crystal  symmetry  case  functional  remark  result
Cs2Rh2Se3S  Cm  -  HSE06  -  ΔH_mix relative to CsRhSe2 (R-3m) and CsRhS2 (R-3m) 7.135 meV atom⁻¹
Ta8Zn  I4/mmm  neutral O interstitial, supercell of 27 atoms  SOGGA  -  electronic DOS in a window of about ±0.4 eV centered on the Fermi energy 0.856 states/eV per atom
Mg4ZnHg3F8  R-3m  -  r2SCAN+SOC  doubtful: it includes the strain energy of another functional's geometry  enthalpy of formation -2.68 eV atom⁻¹
Sc3InO  Pm-3m  neutral O vacancy, 35-atom cell  PBEsol  -  electronic DOS in a window of about ±0.4 eV centered on the Fermi energy 0.750 states/eV per atom
MgYZn4  P6/mmm  neutral Mg interstitial, supercell size: 36 atoms, reference: pure elements  SevenNet-0 (machine-learned potential)  -  E_f 0.58 eV
Zn2Cd2S3Se  Pmm2  -  PBEsol  -  lattice parameter a 3.992 Å; unit-cell parameter b 7.937 Å; c 5.720 Å; D_calc 4.863 g/cm3; average nearest-neighbor distance 2.400 Å; average bond length from Cd to its 4 closest atoms 2.538 Å
Cs3CdCl5  I4/mcm  -  r2SCANh  -  theoretical largest eigenvalue gap in the neighborhood of the Fermi level 4.910 eV; theoretical energy gap between occupied and unoccupied states 4.910 eV
Zr4Nb4BiSb3  Amm2  -  r²SCAN  -  K_0 129 GPa
ordered Sc2Te0.75Se0.25  Amm2  -  PBEsol  -  atomic volume 21.1 A^3/atom
HfAuIn  Cmcm  Zn on the Au site, 1/10 substitution  HSE06  -  electronic DOS in a window of about ±0.4 eV centered on the Fermi energy 0.299 states/eV per atom
NbMnAs  P-62m  -  PBEsol  not the ground state  enthalpy of formation -0.48 eV atom⁻¹
(010) RuPSe surface  P21/c  thickness t = 5.9 Å  r²SCAN  -  average nearest-neighbor distance 2.309 Å; geometric slab thickness excluding atomic radii 4.545 Å; shortest interatomic distance 2.275 Å
(110) FeRh2Al3 surface  P4/mmm  thickness t = 6.2 Å  HISS  -  theoretical band gap 0.00 eV
TiSnS2Se2  P3m1  -  HSE06+D3(BJ)  -  theoretical largest eigenvalue gap in the neighborhood of the Fermi level 0.803 eV; theoretical energy gap between occupied and unoccupied states 0.803 eV
ordered In0.5Ga0.5As  Pmm2  neutral Ga vacancy (site 1 of 2), supercell size: 24 atoms, reference: pure elements  BEEF-vdW  doubtful: it includes the strain energy of another functional's geometry  E_f 2.58 eV
CsOsNO3  Pnma  F substituting for O (3-fold site), 1 in 12  CAM-B3LYP  -  theoretical energy gap between occupied and unoccupied states 5.834 eV; net spin magnetization integrated over the cell 1 Bohr magnetons; largest atomic spin magnetic moment 0.319 Bohr magnetons
(110) LuZn2 surface  Imma  thickness t = 3.7 Å  HISS  -  theoretical band gap 0.00 eV
ordered GaSe0.5S0.5  Pmn21  sheet, thickness of 2 layers  GW (G0W0 from r2SCAN)  -  theoretical band gap 3.28 eV
(100) Co2Ge3O8 surface  C2/m  thickness t = 14.3 Å  HISS  -  E_vac − E_VBM 6.73 eV
CaYPd5Ge2  P4/mmm  -  r²SCAN  -  electronic DOS in a window of about ±0.4 eV centered on the Fermi energy 0.461 states/eV per atom
In2Al2N3Sb  Pm  O substituting for N (site 3 of 6), 1 in 12  HSE06  doubtful: it includes the strain energy of another functional's geometry  energy of substitution -2.55 eV
(010) ordered Tl2S0.5Se0.5 surface  C2/m  thickness t = 4.4 Å  vdW-DF2  -  electron affinity χ 3.71 eV
TiVO4  Pmma  (001) surface, 9.4 Å film  MACE-MPA-0 (machine-learned potential)  -  γ_surf 1.10 J m-2
CuPd5Au6In4  Fmmm  -  PET-OMAD-S (machine-learned potential)  -  atomic volume 16.4 A^3/atom